DFT results

monoclinic As1 Ga2 In1 N2 (Cm, #8) / WC (remark: doubtful: it includes the strain energy of another functional's geometry) / energy of mixing from In3N2As and Ga3N2As in the Imm2 structure 0.490 meV/atom